Calculated properties

Formula & Symmetry & Case & Theory & Substitution energy [eV] \\
\hline
orthorhombic PbHfO3 & Pbam & Al_Pb defect (4-fold site), 1 out of 8 & PBEsol & -0.8 \\